{"compound": "C at the symmetric Σ7 [-111] tilt grain boundary on the (321) plane in bcc Mo", "system": "ground-state solute position, one solute per 0.93 nm² of boundary", "method": "r2SCAN meta-GGA", "shortest C-Mo distance from the solute [Å]": 2.07, "Bader charge of the C solute [e]": -1.47, "Voronoi volume of the C solute [Å³]": 11.3}